Sc3B4C (space group C2/m, monoclinic) / r²SCAN / enthalpy of formation: -0.80 eV/atom